Computed values

perturbation theory (r2SCAN) predicts that SrAgTeF (P4/nmm, No. 129) has an electronic permittivity, as AMSET was given it of 5.7.